Calculated properties

When K5Sr2As3 [I4/mmm] is calculated with DFT (PBE), the ΔEf is -0.58 eV atom⁻¹.

When Mo3WS8 [Imm2] (-1% biaxial strain in the (010) plane) is calculated with GFN1-xTB (tight binding) (remark: doubtful: it relaxed to a cell whose proportions differ from the given one's by over 8%), the elastic strain energy is 2.204 meV per atom and the average in-plane normal stress (+ tensile, − compressive) is -2.063 GPa.

We ran MACE-MPA-0 (machine-learned potential) on a sheet of WMoS4 (+0.75% uniaxial strain along a shortest lattice vector) and found that its elastic strain energy is 0.747 meV per atom and its 2D uniaxial stress σ (positive in tension) is 1.071 N/m.

When SnMgO2 [P4mm] is calculated with PBE0@PBE, the calculated lowest direct band-gap energy E_dir is 3.447 eV.